Calculated properties

Pb-doped 3C-SiC (F-43m) with 6.25% of the Si sites substituted (3.0×10²¹ cm⁻³), periodic dopants in charge state q = 0, undoped lattice parameters from r2SCAN, w/o SOC | HSE06 on r²SCAN geometries (remark: this method missed its lab check) | calculated Eg(doped) − Eg(undoped), taken between host-like band edges 0.048 eV
amorphous HfO2 on amorphous In2O3, In atom (bonded to 5 O at 2.03 to 2.28 Å; 4.2 Å from the defect's centre; 3.1 Å into the amorphous In2O3 from the interface) at an O vacancy with added N (charge +5; 0.4 Å into the amorphous In2O3 from the interface) in a stack | HSE06 (remark: one small model of the interface; includes a wider rearrangement of the stack; an unsure alignment; atoms move off their sites; the passivant doesn't stay bonded at the defect; a lower structure may be missing) | In IAO charge (ground state) 1.22 e
amorphous InGaZnO_x (In/Ga/Zn molar ratio 3/1/1), In atom (neighbours O at 2.08, 2.08, 2.10, 2.18 and 2.34 Å; nearest metal Zn at 3.13 Å; 4.15 Å from the defect) at an O vacancy holding one H (charge 0; as H on metal; the missing O was bonded to 2 In and 2 Zn; nearest metals Zn at 1.8 Å, In at 2.1 Å, Zn at 2.5 Å, In at 2.5 Å and Zn at 3.7 Å) | LAK on r²SCAN geometries (remark: a learned potential made the glass; it may ionize in a larger cell; this form is never the stable one in HSE06) | s-projected atomic spin population (PAW sphere) 0.004 electrons | spin-up minus spin-down p occupancy of the atom's PAW sphere 0.001 electrons | d spin density integrated over the atom's PAW sphere 0.000 electrons
exchange reaction TaHBr4(g) + SiH4(g) → TaH2Br3(g) + SiH3Br(g) | ωB97M-V//ωB97X-D3(BJ) (remark: not checked against measurements) | activation enthalpy at 298 K relative to the separated reactants on the singlet surface 80.1 kJ/mol
Ru (No. 194), (11-20) biaxial tension, equal in-plane strains, zero out-of-plane normal stress | r2SCAN (remark: past the first instability in r2SCAN) | tension-positive in-plane direct stress along [0001] at the highest stress reached 49.3 GPa | in-plane normal stress perpendicular to [0001] at maximum stress (tension positive) 45.9 GPa | shortest interatomic distance d(Ru–Ru) at the highest stress for pairs that were neighbours before straining 2.53 Å | largest separation of initially neighboring ruthenium atoms at the highest stress reached 2.98 Å
amorphous InGaZnO_x (In/Ga/Zn molar ratio 2/1/2), O atom (neighbours In at 2.06 Å (which has 6 O), In at 2.08 Å (4 O), In at 2.16 Å (5 O)), sample 7, generated by quenching, no defect introduced, smeared by 1 eV, energy axis anchored to the peak position measured for ZnO | r²SCAN with half a core hole (remark: such values missed their lab check; a learned potential made the glass) | O K-edge onset energy (σ = 0.25 Mb) 531.13 eV | O K-edge XAS intensity-weighted average energy (IWAE, 528–548 eV) 538.32 eV | O K-edge XAS peak position (1st of 3 peaks) 533.0 eV | position of the 2nd of 3 oxygen K-edge absorption peaks 535.8 eV | O K-edge XANES peak position (peak 3 of 3) 538.4 eV
the reaction Mo(CH2CHCH2)Cp(CO)2* → MoCp(CO)2* + CH2CHCH2* on Mo(321) precovered with 6.6 CO per nm², 1.67 nm² cell | harmonic transition-state theory on r²SCAN+rVV10//rev-vdW-DF2 (remark: the same calculation in rev-vdW-DF2 missed its lab check on clean surfaces' barriers; the barrier may be far too high, as the path may not begin at the reactant's lowest pose; any barrier to entering the layer is left out; the saddle is mainly another motion than the bond's breaking; may be too fast, as any rise to the separated fragments isn't counted) | log10 of the reactive sticking coefficient at 300 °C, neglecting site blocking by the layer 0.0
sinoite (Si2N2O), substitutional boron impurity at the silicon site, μ_tot(q = 0) = 1 μB, μ_tot(q = -1) = 0 μB | HSE06 + one-dimensional multiphonon theory (remark: from an extrapolated curve; near or past the s-wave limit, so it only shows fast capture; depends on where the coupling is taken; such values missed their lab check badly, and real capture can be far faster) | hole-capture cross section of the -1 charge state at room temperature, direct multiphonon process 3e-12 cm² | hole-capture cross section of the -1 charge state at 150 K, direct multiphonon process 5.9e-12 cm² | hole-capture cross section of the -1 charge state at 450 K, direct multiphonon process 2.2e-12 cm² | nonradiative hole capture coefficient at room temperature, direct multiphonon emission, for a centre initially in charge state -1 2.3e-05 cm³/s | activation energy of the hole capture cross section near 300 K for charge state -1 -0.02 eV
decomposition of Al(CH3)2Cl* to Al(CH3)2* + Cl* over Al/Ir-terminated IrAl(110) in the presence of coadsorbed CH3 (7.8 nm⁻²), slab area 1.02 × 10⁻¹⁴ cm² per cell | r²SCAN+rVV10//rev-vdW-DF2 (remark: the same calculation in rev-vdW-DF2 missed its lab check on clean surfaces' barriers; the surface itself rearranges; the layer rearranges into a higher form than its reference, and a lower one may exist) | ETS − EIS, with the adsorbed reactant as initial state 2.44 eV | ETS − E(gas-phase reactant) 1.67 eV
one additional Sc atom in an sp²-bonded amorphous BN network, EF at midgap | PBEsol on r²SCAN geometries (remark: not checked against measurements; the glass is a bond-switching model; the guest binds to a flaw of the glass in some cells; an electronic state is unsure) | thermodynamically stable charge state 1 e
single Co adatom at an A step (with a square microfacet) of Pt(111) | transition-state theory on r²SCAN+rVV10 with PBEsol's prefactor (remark: this method missed its lab check on barriers; the slab's magnetism may be an artefact) | k_edge per path for hopping along the step foot (T = 25 °C) 21 s⁻¹ | k_edge per path for hopping along the step foot (T = 100 °C) 4200 s⁻¹ | k_edge per path for hopping along the step foot (T = 250 °C) 1.8e+06 s⁻¹ | k_edge per path for hopping along the step foot (T = 400 °C) 5.2e+07 s⁻¹
180° (010) wall between ferroelectric domains of Pca21 orthorhombic Hf0.5Zr0.5O2, with the tetragonal pattern kept and the polar layers shifted by half a cell, cations ordered in planes that alternate along a | r²SCAN+rVV10 | mean bond distance around Zr atoms in the domain interior 2.159 Å | mean bond distance around Hf atoms in the domain interior 2.144 Å | mean Zr bond length at the domain wall 2.193 Å | mean Hf bond length at the domain wall 2.180 Å | mean bond length of Hf at the moving wall's transition state 2.193 Å | mean bond length of Zr at the moving wall's transition state 2.241 Å
fluorinated m-HfO2(-111) (18.3 F/nm²), one impact of a neutral 50 eV Ar atom, θ = 0°, impact point 0.1 Å from the topmost atom, F, trajectory 0.08 Å from F sitting 1.8 Å above the top and 0.69 Å from top-level Hf, T = 0 K | r²SCAN+rVV10 on r²SCAN geometries (remark: not checked against measurements; one trajectory, not a mean) | residual energy change ΔE (relaxed slab and departed species at rest minus unperturbed slab and free projectile) 7.97 eV
polar orthorhombic (Pca21) ZrO2 with Al on 12.5% of the cation sites and compensating vacancies on 3.12% of the O sites, (111) film at +2% biaxial strain, one quasi-random Zr28Al4O62 cell | r²SCAN+rVV10 (remark: not checked against measurements; the polar phase is strongly distorted) | cell length a 5.266 Å | lattice constant b 5.041 Å | lattice constant c 5.111 Å
conversion of the ring species cyclo[CCCH2CH2CCCHCH]* to cyclo[CCCH2CHCCCHCH]* with release of H* onto Ir(100) | RPBE//rev-vdW-DF2 | ETS − EIS, with the adsorbed reactant as initial state 1.05 eV
gaseous ZnH(NEt2), name: (diethylamido)hydridozinc | binary-encounter-Bethe (BEB) theory on G0W0 levels//ωB97X-D3(BJ) (remark: not checked against measurements) | electron kinetic energy at the ionisation cross-section peak (E_peak) 78 eV
a free-standing (111) film of 6 cation layers cut from polar orthorhombic (Pca21) HfO2, polar axis c, with 1 × (OH⁻ added on the positive face and H⁺ added on the negative face), doped with 1 Ti for Hf per 45 Å² cell, dopants in the outermost cation layer at the polarization's positive face | LDA on r²SCAN+rVV10 geometries (remark: not checked against measurements) | E_sol vs. TiO2 (rutile, consumed) and HfO2 (monoclinic, released) 0.015 eV per Ti
amorphous In-Ga oxide (In:Ga = 1:1), O atom (bonded to 3 In; 2.61 Å from the defect) at an O vacancy (charge +2; the missing O was bonded to 2 In and 1 Ga; nearest metals In at 2.3 Å, In at 2.4 Å, Ga at 3.3 Å, In at 3.4 Å and In at 3.6 Å) | LAK on r²SCAN geometries (remark: such values missed their lab check; a learned potential made the glass) | ¹⁷O quadrupole coupling constant (C_Q) 4.50 MHz
Ru2Al3 (No. 139), indium diffusion by exchange with a vacancy, substituting for Ru, as a complex with a vacant Ru site | r2SCAN (remark: not checked against measurements) | vacancy–solute binding energy, positive for attraction 0.36 eV
adsorbate-free InAs(001)-β2(2×4), reaction SiH4(g) → SiH3* + H* (dissociative adsorption) at the two atoms of one dimer (bare As and bare As), topmost dimer, cell area 2.96 nm² | transition-state theory on RPBE//r²SCAN+rVV10 (remark: r2SCAN+rVV10 missed its lab check on barriers) | lg(r/s⁻¹) per free surface site, gas → TS, 1 Torr, 400 °C -9.3 | lg(r/s⁻¹) per free surface site, gas → TS, 1 Torr, 550 °C -6.9 | lg(r/s⁻¹) per free surface site, gas → TS, 1 Torr, 700 °C -5.2
Ti-for-Si substitutional defect at the coincidence heterointerface between C54 TiSi2(001) and Ru(0001), one antisite atom per 0.79 nm², matched at 1:3 surface cells, rotated by 29.9°, Ru strained by 2% and 1.4%, with a the shortest axis and c the longest | PBEsol (remark: the same calculation in r2SCAN missed its lab check; an idealized interface, with no sites tried inside the Ru; the conductor would break within itself first) | per-antisite change in W_sep, Rice–Wang, antisite on the Ru fracture surface (embrittling if negative) -0.08 eV
gaseous IrCp(SMe2), name: (cyclopentadienyl)(dimethyl sulfide)iridium | binary-encounter-Bethe (BEB) theory on G0W0 levels//ωB97X-D3(BJ) (remark: not checked against measurements; a ground state's spin is unsure) | total cross section for ionization by electron impact at 50 eV 32.6 Å² | total cross section for ionization by electron impact at 70 eV 33.4 Å² | total cross section for ionization by electron impact at 100 eV 31.7 Å² | total cross section for ionization by electron impact at 200 eV 24.5 Å² | total cross section for ionization by electron impact at 500 eV 14.1 Å² | total cross section for ionization by electron impact at 1000 eV 8.47 Å²
N on C's site with added H near the interface of nitrided SiO2 on the polar faces of 4H-SiC, 1.4 Å deep on the 4H-SiC side of interface 1, nitrided SiO2/Si-face 4H-SiC(0001) | HSE06 (remark: one site in one model; its depth differs with its charge) | net spin moment of the cell at charge +1 1 μB | Hirshfeld spin on the main spin-bearing atom, Si, q = +1 0.17 μB
TaSi2 (No. 180), Os_i migration | r2SCAN | net Bader charge of the Os atom in the transition state -1.93 e | magnetic moment of Os at the transition state 0 μB | relaxation volume ΔV_rel at the transition state 21.6 Å^3 | nearest osmium-silicon distance at the transition state 2.21 Å | nearest osmium-tantalum distance at the transition state 2.51 Å
the reaction SiI3* → SiI2* + I* on Mo/Si-terminated tetragonal MoSi2(110) | RPBE//rev-vdW-DF2 (remark: not checked against measurements) | reaction energy with each species adsorbed separately -0.07 eV
Si-Cl bond breaking on halogen-etched silicon with H2O as the attacking species (Si(SiH3)3-Cl cluster, aq.), 1 extra explicit H2O, pure water, direct path, no adduct | ωB97M-V/SMD//B3LYP-D4 (remark: this method missed its lab check; the change with temperature is unreliable; rough, as its top isn't a saddle; a lower path may exist) | Gibbs free energy barrier at 80 °C (largest rise from the reactants or any preceding minimum) 92.0 kJ/mol | per-bond log10 TST rate (rate in s⁻¹) in water alone at T = 80 °C -0.7 | Gibbs free energy barrier at 160 °C (largest rise from the reactants or any preceding minimum) 103.2 kJ/mol | per-bond log10 TST rate (rate in s⁻¹) in water alone at T = 160 °C 0.5
amorphous In-Ga-Zn oxide (In:Ga:Zn = 5:1:6), O atom (bonded to 2 In and 2 Ga; 3.95 Å from the defect) at an O vacancy (charge 0; the missing O was bonded to 2 In and 2 Zn; nearest metals In at 1.7 Å, Zn at 1.7 Å, In at 2.4 Å, Zn at 2.7 Å and Zn at 3.1 Å) | r2SCAN (remark: not checked against measurements; a learned potential made the glass; with the core hole its sign may differ) | O 1s XPS binding energy shift (initial-state approximation) referenced to the mean of all O sites in the defect-free film 0.76 eV | O 1s binding energy shift in the initial-state approximation, relative to the same atom without the defect -0.17 eV
amorphous Ga-Zn mixed oxide with a molar Ga-to-Zn ratio of 5:1, O atom (neighbours Ga at 1.86 Å (which has 5 O), Zn at 1.96 Å (5 O), Zn at 1.97 Å (4 O), Ga at 2.14 Å (5 O)), sample 1, generated by quenching, no defect introduced, smeared by 1 eV, energy axis anchored to the peak position measured for ZnO | r²SCAN with a full core hole (remark: such values missed their lab check; a learned potential made the glass) | O K-edge onset energy (σ = 0.25 Mb) 532.68 eV | O K-edge XAS intensity-weighted average energy (IWAE, 528–548 eV) 539.40 eV | O K-edge XAS peak position (1st of 3 peaks) 534.7 eV | position of the 2nd of 3 oxygen K-edge absorption peaks 539.4 eV | O K-edge XANES peak position (peak 3 of 3) 541.6 eV
otherwise clean AlN(10-10) surface, reaction B(C2H5)3(g) + NH2* → NH(B(C2H5)2)* + C2H6(g) (exchange with a surface group; the two bonds swap partners) at a surface Al atom, H on an adjacent N atom, 1.23 nm² surface cell | r²SCAN+rVV10 (remark: its k-points omit Γ, so the gap may be too wide) | top of the slab's occupied states referenced to vacuum before the step -5.49 eV | E_LUMO of the slab vs. vacuum (before the step) -2.35 eV | vacuum-aligned highest occupied eigenvalue of the slab in the final state without any gas-phase product -5.49 eV
diffusion of the interstitial F along the Σ11 (113)[1-10] symmetric tilt grain boundary in L12 Al3Sc | RPBE (remark: not checked against measurements) | defect formation energy at the boundary minus that of the same defect in bulk Al3Sc -1.17 eV
a 3-atom Sb cluster on α-cristobalite SiO2(101) with 2.4 OSiMe3 and 2.4 OH per nm², lowest form found, unreacted with the surface | rev-vdW-DF2 (remark: the same calculation in r2SCAN+rVV10 missed its lab check; an atom lies within the surface; may include a change of the surface itself; includes the cost of raising sunken adatoms to the surface) | average adatom–adatom binding energy per atom of the cluster, isolated-adatom reference (positive = attractive) 1.79 eV | adatom detachment energy (one atom, final state an isolated adatom) 2.25 eV
near-interface H_i at the GaN(0001)/Al2SiO5 interface, 2.4 Å into the GaN from interface 2, the N face, (000-1), of GaN against Al2SiO5, bonded to 1 Ga + 1 N at charge +1, bonded to 2 Ga at charge -1 | r2SCAN (remark: one site in one model; shallow levels aren't counted) | stable charge state for EF from EV to EC in GaN 1 e